Calculated properties

Crystal & System & Method & Remark & Δn$_{s}$ in the atomic sphere relative to the same atom without the defect \\
\hline
a-InGaZnO$_{4}$ cooled at a rate of 270 × 10¹² K/s & Ga atom (with a share of the trapped electrons; neighbours O at 1.85, 1.92 and 1.96 Å; nearest metal In at 2.76 Å; 1.69 Å from the defect) at an O vacancy (charge 0; the missing O was bonded to 1 In, 1 Ga and 2 Zn; nearest metals Ga at 1.7 Å, In at 1.8 Å, Zn at 2.5 Å, Zn at 2.6 Å and Ga at 3.4 Å) & DFT-r2SCAN & a learned potential made the glass & 0.10 \\